First-principles data

| formula | symmetry | case | functional | remark | result |
|---|---|---|---|---|---|
| Co (cobalt) | Fm-3m | C_{i} migration, ferromagnetic, under 1 bar each of CH4 and H2, as if the solution stayed dilute and no compound formed | RPBE + harmonic transition-state theory | this method missed its lab check on diffusivities; beyond the dilute limit, so only a formal value | log10 of the permeability in atoms/(m s) (800 °C) 13.0 |
| Mg/La co-doped SrTiO3 perovskite (1 Mg replacing Ti and 2 La replacing Sr per 4 f.u.) | - | lowest arrangement found, stress-free, space group P1, pseudocubic axes a ≤ b ≤ c | r2SCAN+rVV10 | not checked against measurements; the cell is polar, so this may be a frozen ferroelectric's response; omits the quantum motion that keeps real SrTiO3 non-polar; includes local shifts around the defects | ionic polarization from formal charges 9.1 μC/cm² |
| gaseous tris(acetylacetonato)cobalt (Co(acac)3) | - | Co atom (bonded to 6 O), isolated molecule | PBEsol ΔSCF on r2SCAN+rVV10 geometries | functionals disagree widely; less sure for a transition metal in a compound | core-level Co 2p3/2 binding-energy shift (relative to Co bonded to 7 C in gaseous CoCp(CO)2) -0.33 eV |
| gas-phase dissociative ionization e⁻ + YMeCl2 → YMeCl⁺ + Cl + 2 e⁻ | - | - | B2GP-PLYP-D3(BJ)//ωB97X-D3(BJ) | not checked against measurements | thermochemical threshold energy at 0 K 11.47 eV |
| bare Ru(0001) | - | hexafluoroacetylacetone (enol) adsorbed, 1.01 nm² cell | transition-state theory on r2SCAN+rVV10 | - | Arrhenius activation energy of molecular desorption (250 °C) 2.80 eV; log10 of the prefactor of molecular desorption in s⁻¹ (250 °C) 19.9; log10 of the rate constant of molecular desorption in s⁻¹ (150 °C) -13.5; log10 of the rate constant of molecular desorption in s⁻¹ (250 °C) -7.1; log10 of the rate constant of molecular desorption in s⁻¹ (350 °C) -2.8; log10 of the rate constant of molecular desorption in s⁻¹ (450 °C) 0.3 |
| e + SiOF2 → F + SiOF+ + 2e (dissociative ionization, gas phase) | - | - | CCSD(T)//ωB97X-D3(BJ) | not checked against measurements | thermochemical threshold energy at 0 K 16.24 eV |
| Σ29 (730)[001] symmetric tilt grain boundary in rock-salt TiN | - | - | r2SCAN meta-GGA | not checked against measurements | work of separation 2.17 J/m² |
| amorphous In-Ga mixed oxide with a molar In-to-Ga ratio of 1:1 | - | nearest metal to an H on metal at an O vacancy holding one H (charge +1) | HSE06 ΔSCF on r2SCAN geometries | not checked against measurements; a learned potential made the glass; without the cell's charged background, about 0.2 eV higher per unit of positive charge; some sites include a lasting rearrangement of the glass | core-level Ga 2p binding-energy shift (relative to its element's mean in the defect-free film, mean over 8 sites where that is Ga) 0.04 eV; core-level Ga 2p binding-energy shift (relative to its element's mean in the defect-free film, lowest of 8 sites where that is Ga) -0.29 eV; core-level Ga 2p binding-energy shift (relative to its element's mean in the defect-free film, highest of 8 sites where that is Ga) 0.30 eV; core-level Ga 2p binding-energy shift (relative to its element's mean in the defect-free film, mean over the 4 sites where it's bonded to 3 O and 1 H) 0.00 eV; core-level Ga 2p binding-energy shift (relative to its element's mean in the defect-free film, mean over the 4 sites where it's bonded to 4 O and 1 H) 0.07 eV; core-level In 3d binding-energy shift (relative to its element's mean in the defect-free film, mean over 4 sites where that is In) 0.09 eV |